DFT results

Au substituting for Si at the Σ19 (331)[1-10] symmetric tilt grain boundary in diamond-cubic Si, charge state 0, single solute atom in a 0.97 nm² boundary cell by r2SCAN (remark: not checked against measurements) → segregation energy from a substitutional site in bulk Si (negative if bound) (most stable site) -0.64 eV